Calculated properties

compound  symmetry  case  functional  remark  result
Mn2ZnC  P63/mmc  (10-10) surface, 12.2 Å film  GGA-PBEsol  -  surface energy γ 2.55 J m⁻²
Nb2AlC MAX phase  P6_3/mmc, hexagonal  Fe_{Al}, 25% Fe  WC  -  DOS near E_F (about ±0.4 eV) 0.489 states/eV per atom; net μ_spin per cell 0.000 μ_B; highest spin magnetic moment among all atomic sites 0.000 μ_B
Mg3TaPd4  P4/mmm  (110) surface, 4.1 Å film  HSE  -  work function φ 3.95 eV
HfZrO4  P-4m2  Ta substituting for Hf, under +1.2% of biaxial strain in the (001) plane, 12.5% Ta  revTPSS  -  theoretical largest energy gap near the Fermi level 3.747 eV; theoretical highest occupied to lowest unoccupied eigenvalue gap 0.000 eV
Ba8Ca  I4/mmm, tetragonal  -  LDA  -  DOS near E_F (about ±0.2 eV) 1.641 states/eV per atom
LaOs2B2  Fddd, orthorhombic  -  GGA-PBEsol  -  DOS near E_F (about ±0.4 eV) 0.446 states/eV per atom
Ni3Zn2O8  C2/m, monoclinic  -  WC  -  theoretical largest energy gap near the Fermi level 0.661 eV; theoretical highest occupied to lowest unoccupied eigenvalue gap 0.661 eV
TiMoCN  P-3m1, trigonal  neutral V_{Ti} (next to 6 C), 32-atom cell  OFR2  -  DOS near E_F (about ±0.4 eV) 0.352 states/eV per atom
La6GeBi2Te3  C2/m, monoclinic  neutral Ge_{Bi}, 36-atom cell, from the pure elements  optPBE-vdW  doubtful: it includes the strain energy of another functional's geometry  formation energy 0.16 eV
LiAgSO4  I-4, tetragonal  -  GGA-PBEsol  -  arithmetic mean of the Voigt and Reuss shear moduli 11.60 GPa; Young's modulus (Voigt–Reuss–Hill average) 32.27 GPa; stiffness matrix element C11 65.15 GPa; stiffness matrix element C12 37.12 GPa; stiffness matrix element C13 44.94 GPa
Hf4NbC5  C2/m, monoclinic  neutral V_{Hf} (site 1 of 2), 30-atom cell  PBEsol+DMFT  -  maximum long-time d-shell magnetic moment in the paramagnetic phase 0.043 μ_B; largest unscreened (instantaneous) d-shell local moment 1.639 μ_B
Hf3TiAs4  P3m1  -  GGA-PBEsol  -  E_f -1.04 eV/atom
BaZnAl2  R-3m, rhombohedral  -  PET-MAD-S 1.6 (machine-learned potential)  without LO-TO splitting  highest-frequency Γ mode without LO–TO splitting 258 cm⁻¹
Hf4ZnGa  P4/mcc  (101) surface, 6.1 Å film  GGA-PBEsol  -  DOS near E_F (about ±0.2 eV) 1.023 states/eV per atom
Cd2Zn3Se2Te3  Cm  -  Stillinger-Weber (force field)  -  lowest q = 0 optical phonon frequency ν_opt (minus sign if imaginary) 68.12 cm⁻¹
Ir2Rh7  P-31m, trigonal  (11-20) face, 7.0 Å film  LDA  -  work function φ 5.00 eV